Computed values

Q: What does ωB97X-D3(BJ) give for gaseous ZnCl2(OMe2)⁻ (doublet, in loosely held pieces, anion of: dichloro(dimethyl ether)zinc)?
A: The energy of zero-point vibrations is 2.250 eV.

Q: What does ωB97M-V//ωB97X-D3(BJ) give for gaseous ReO2F (name: fluorodioxorhenium)?
A: The lowest-energy spin multiplicity is 1.

Q: What does r2SCAN + a Boltzmann size-effect model give for CaCu2Ge2 (I4/mmm) ((110) top surface, current along [1-10], single crystal with fully diffuse surfaces) (remark: not checked against measurements; its bulk resistivity comes from a calculation that missed its lab check)?
A: The resistivity of a 5 nm wide square wire at 295 K is 40.1 μΩ·cm, the resistivity of a 10 nm wide square wire at 295 K is 25.8 μΩ·cm and the resistivity of a 20 nm wide square wire at 295 K is 18.6 μΩ·cm.

Task: estimate the B2GP-PLYP-D3(BJ)//ωB97X-D3(BJ) result for the gas-phase dissociative ionization e⁻ + SiH3(Me-amd) → SiH3⁺ + Me-amd + 2 e⁻ (Me-amd: N,N'-dimethylacetamidinato) (remark: not checked against measurements).
Answer: thermodynamic threshold (T = 0 K) 12.01 eV